DFT results

| Formula | Symmetry | Functional | Remark | Volume [Å³ per atom] |
|---|---|---|---|---|
| Ni2Ge3O8 | C2/m, No. 12 | CHGNet 0.3.0 (machine-learned potential) | - | 10.7 |
| CsKSiF2Br2Cl2 | F222, No. 22 | DFT-r2SCAN | - | 27.8 |
| Zr6In4AlGa | I4/mmm, No. 139 | HISS | - | 20.8 |
| In8Bi4SeS3 | C222 | DFT-r2SCAN | - | 27.0 |
| CaNi2P4 | Fddd, No. 70 | SevenNet-l3i5 (machine-learned potential) | - | 16.4 |
| Mn2Rh3Sb | P-3m1, No. 164 | SevenNet-0 (machine-learned potential) | - | 15.3 |
| BaZrP2 | C2/m, No. 12 | vdW-DF3-opt1 | - | 24.3 |
| TiNb2Mo3 | Cmm2, No. 35 | r²SCAN+D3(BJ)-ATM | - | 16.4 |
| BaNiSnGe2 | Fmm2 | SevenNet-l3i5 (machine-learned potential) | - | 22.7 |
| IrRh4 | I4/m | DFT-r2SCAN | - | 13.8 |
| RbSnCl2I | P-1, No. 2 | DFT-PBEsol | - | 35.5 |
| Pd3Ag | P63/mmc | MACE-MPA-0 (machine-learned potential) | - | 16.1 |
| HfZrIrCo | F-43m, No. 216 | DFT-HSE06 | not the ground state | 17.2 |
| Ag2ZnSi2 | C2/m, No. 12 | DFT-HSE06 | - | 18.1 |
| Y8C2Bi3Sb | Amm2, No. 38 | DFT-HSE06 | - | 26.3 |
| Pd2Pt8Ag | C2/m, No. 12 | DFT-PBEsol | - | 15.0 |
| Pb2HgO2Cl2 | C2/m | DFT-r2SCAN | - | 22.3 |
| Zr8C4N | R-3m, No. 166 | PET-MAD-S 1.6 (machine-learned potential) | - | 16.0 |
| CsPbSe3 | P-1, No. 2 | DFT-HSE06 | - | 40.0 |
| In4FeRu3Ga4 | Imm2, No. 44 | PET-OMat-S (machine-learned potential) | - | 17.2 |
| TiBr2 | Cm, No. 8 | rev-vdW-DF2 | doubtful: it relaxed to a cell whose proportions differ from the given one's by over 8% | 22.6 |
| TiIr2 | Cmmm | PET-MAD-S 1.6 (machine-learned potential) | - | 14.5 |
| PtNb2S4Se2 | C2/m, No. 12 | rVV10 | - | 20.9 |
| ZrAuGa | P-6m2 | DFT-r2SCAN | - | 18.5 |
| Sr4RhPt | C2/c | DFT-r2SCAN | - | 32.5 |
| Ni5Pt3Si4 | I-42m, No. 121 | DFT-r2SCAN | - | 13.4 |
| Li4Ba2SrCaP4 | C2/m, No. 12 | DFT-PBEsol | - | 22.2 |
| Ba5SrLa2In8 | I4/mmm, No. 139 | SevenNet-0 (machine-learned potential) | - | 36.0 |
| CaBiSbO6 | P312, No. 149 | MACE-MPA-0 (machine-learned potential) | - | 14.6 |
| Fe3Ir8 | C2/m, No. 12 | DFT-PBEsol | - | 13.3 |
| AgAu3Hg2O8 | P-1, No. 2 | MACE-MPA-0 (machine-learned potential) | - | 13.9 |
| Sr3Lu4O9 | R32, No. 155 | DFT-HSE06 | - | 15.5 |